{"formula": "TiO₂ in its anatase form", "case": "(101) film, -1% epitaxial strain, C2/m phase, ideal anatase axes", "xc": "PBEsol on r2SCAN+rVV10 geometries", "remark": "this method missed its lab check", "a-axis high-frequency permittivity ε_∞": 6.77, "clamped-ion permittivity along the b axis": 6.97, "clamped-ion dielectric constant in the c direction": 6.25}
{"formula": "perovskite SrTiO3 with 1 Mg for Ti and 2 Nb for Ti in 4 formula units", "case": "lowest arrangement found, stress-free, space group P1, pseudocubic axes a ≤ b ≤ c", "xc": "GGA-PBEsol", "remark": "the same calculation in PBEsol on the r2SCAN+rVV10 structure missed its lab check", "a-axis high-frequency permittivity ε_∞": 5.11, "clamped-ion permittivity along the b axis": 5.08, "clamped-ion dielectric constant in the c direction": 5.07}
{"formula": "rutile TiO₂ with 1 Ti replaced by Ta and 1 O by N in a supercell of 8 formula units", "case": "space group Cm, lowest-energy configuration sampled, fully relaxed at zero pressure, a ≤ b in the parent rutile frame", "xc": "GGA-PBEsol", "remark": "the same calculation in PBEsol on the r2SCAN+rVV10 structure missed its lab check", "a-axis high-frequency permittivity ε_∞": 7.29, "clamped-ion permittivity along the b axis": 7.29, "clamped-ion dielectric constant in the c direction": 8.52}
{"formula": "perovskite BaZrO3", "case": "(001) film at +2% biaxial strain, space group Fmmm, pseudocubic axes a ≤ b", "xc": "PBEsol on r2SCAN+rVV10 geometries", "remark": "this method missed its lab check", "a-axis high-frequency permittivity ε_∞": 4.94, "clamped-ion permittivity along the b axis": 4.92, "clamped-ion dielectric constant in the c direction": 4.96}
{"formula": "perovskite SrTiO3", "case": "(111) film clamped to the lattice of BaSnO3, space group Cc, pseudocubic axes a ≤ b ≤ c", "xc": "GGA-PBEsol", "remark": "the same calculation in PBEsol on the r2SCAN+rVV10 structure missed its lab check", "a-axis high-frequency permittivity ε_∞": 5.20, "clamped-ion permittivity along the b axis": 5.30, "clamped-ion dielectric constant in the c direction": 5.31}